At the DD-r2SCAN level, Co on La's site in hexagonal La2O3 (P-3m1) (net spin 4 μB at charge 0 and 3 μB at charge -1) (remark: the host also self-traps holes; such values missed their lab check) shows an emission linewidth at 0 K for hole capture by the -1 charge state of 0.56 eV. According to HISS, selenium substituting for oxygen in monoclinic Ga2O3 (3-fold Ga-coordinated O site, mean distance 1.91 Å, total magnetic moment 1 μB for q = +3 and 0 μB for q = +2) (remark: one charge is never the lowest (negative U); such values missed their lab check) has a spectral width of the emission at T = 0 K (e⁻ capture, initial q = +3) of 0.54 eV. According to DD-r2SCAN, germanium substituting for aluminum in α-Al2O3 (R-3c) (M_tot = 1 μ_B at q = 0, M_tot = 0 μ_B at q = -1) (remark: one charge is never the lowest (negative U); such values missed their lab check) has a spectral width of the emission at T = 0 K (e⁻ capture, initial q = 0) of 0.83 eV and an emission linewidth at 0 K for hole capture by the -1 charge state of 0.75 eV. According to hybrid DFT (HSE06), N on C's site next to interstitial N in 4H-SiC (P63mc) (on the quasi-cubic site of C, net spin 1 μB at charge +1 and 0 μB at charge 0, in a metastable form at charge 0) (remark: it has rearranged away from the named sites; such values missed their lab check) has a spectral width of the emission at T = 0 K (e⁻ capture, initial q = +1) of 0.34 eV.